Simulation summary

amorphous In-Ga-O with In:Ga = 1:5, Ga atom (bonded to 5 O at 1.90 to 2.14 Å), defect-free quenched configuration #4 by r²SCAN with semicore states (remark: such values missed their lab check; a learned potential made the glass) -> ⁷¹Ga quadrupole coupling C_Q (eQV_zz/h) 29.2 MHz
amorphous In-Ga-Zn-O (In:Ga:Zn = 1:4:1), Ga atom (bonded to 4 O; 3.22 Å from the defect) at an O vacancy (charge +2; the missing O was bonded to 2 Ga and 1 Zn; nearest metals Ga at 2.2 Å, Zn at 2.5 Å, Ga at 2.9 Å, Ga at 3.0 Å and Ga at 3.2 Å) by HSE06 on r²SCAN geometries (remark: such values missed their lab check; a learned potential made the glass; includes a lasting rearrangement of the glass) -> ⁷¹Ga quadrupole coupling C_Q (eQV_zz/h) -25.3 MHz
amorphous Ga-Zn-O with Ga:Zn = 5:1, Ga atom (bonded to 5 O; to 6 O without the defect; 2.44 Å from the defect) at an O vacancy with one H 4.0 Å away (charge +1; as H on metal; the missing O was bonded to 3 Ga; the metals nearest to the vacant site are Ga at 1.7 Å, Ga at 2.1 Å, Ga at 2.4 Å, Ga at 3.0 Å and Ga at 3.4 Å) by HSE06 on r²SCAN geometries (remark: such values missed their lab check; a learned potential made the glass; includes a lasting rearrangement of the glass) -> ⁷¹Ga quadrupole coupling C_Q (eQV_zz/h) 13.1 MHz
amorphous Ga2O3, Ga atom (bonded to 5 O; to 4 O without the defect; 2.49 Å from the defect) at interstitial H (charge -1; as H on metal; nearest metals Ga at 1.5 Å, Ga at 2.5 Å, Ga at 2.8 Å, Ga at 3.2 Å and Ga at 3.4 Å) by LAK on r²SCAN geometries (remark: such values missed their lab check; a learned potential made the glass; usually not the lowest form at this charge; the sign means little, as η is near 1) -> ⁷¹Ga quadrupole coupling C_Q (eQV_zz/h) -20.8 MHz
amorphous Ga-Zn-O with Ga:Zn = 2:1, Ga atom (bonded to 4 O at 1.83 to 1.94 Å), defect-free quenched configuration #3 by LAK on r²SCAN geometries (remark: such values missed their lab check; a learned potential made the glass) -> ⁷¹Ga quadrupole coupling C_Q (eQV_zz/h) 20.9 MHz